First-principles data

| compound | case | functional | calculated minimum direct energy gap [eV] |
|---|---|---|---|
| MoW₂S₃Se₃ | two-dimensional structure | GLLB-SC | 2.369 |